Simulation summary

O4 Ti1 W1 (space group Cmmm), +4.5% shear deformation between [010] and [100] / r2SCAN+D3(BJ)-ATM / density of states within about 0.2 eV of the Fermi level 0.579 states/eV per atom
δ-titanium(III) nitride / RPBE / density of states within about 0.2 eV of the Fermi level 0.438 states/eV per atom / mean Fermi velocity 6.877 10⁵ m/s